Calculated properties

Calculations on HfNbMn [Imma, no. 74] with r2SCAN meta-GGA yield an elastic stiffness C11 of 220 GPa, an elastic stiffness C12 of 83.9 GPa, an elastic stiffness C13 of 70.5 GPa, an elastic stiffness C22 of 232 GPa, an elastic stiffness C23 of 83.4 GPa and an elastic stiffness C33 of 182 GPa.